Calculated properties

Within DFT (PBEsol), Nb substituting for Ge in β-MoGe2 (I4/mmm) (1 in 18) is found to have a substitution energy of 1.47 eV.

Zinc-site gallium in Ba2Zn2AsSbF2 (P4mm) (1 of 8 replaced) was studied in r²SCAN+SOC (remark: doubtful), where its substitution energy equals 0.38 eV.

Within hybrid DFT (HSE06), aluminum-site gallium (2-fold site) in RhAl3 (P42/mnm) (1 of 24 replaced) is found to have a substitution energy of 0.14 eV.

Lanthanum-site hafnium in Cs2LaLuS4 (P-3m1) (1 of 4 replaced) was studied in DFT (PBEsol), where its substitution energy equals 1.54 eV.

Gd substituting for La in La3Pt2CuIn3 (P31m) (1 in 9) was studied in hybrid DFT (HSE06), where its substitution energy equals 0.14 eV.

Tungsten-site ruthenium in WAl5 (P6322) (1 of 6 replaced) was studied in r²SCAN+rVV10, where its substitution energy equals -0.79 eV.

Li substituting for Pd in Y2Pd2In (P4/mbm) (1 in 12) was studied in hybrid DFT (HSE06), where its substitution energy equals 1.92 eV.

Cd substituting for In in Au2In (Cmc21) (1 in 12) was studied in SevenNet-0 (machine-learned potential), where its substitution energy equals 0.00 eV.

Within hybrid DFT (HSE06), S substituting for O (next to 2 Te) in CaTeO4 (Pbcn) (1 in 32) (remark: doubtful) is found to have a substitution energy of 3.12 eV.

Within DFT (r2SCAN), Ag substituting for Mn in MnAl6 (Cmcm) (1 in 6) is found to have a substitution energy of 1.71 eV.

Tellurium-site chlorine in K2PtTe2 (C2/m) (1 of 14 replaced) was studied in hybrid DFT (HSE06) (remark: doubtful: it includes the strain energy of another functional's geometry), where its substitution energy equals 0.43 eV.

Within DFT (PBEsol), zinc-site cadmium in MgHg2Zn2Se5 (I-4m2) (1 of 10 replaced) is found to have a substitution energy of 0.15 eV.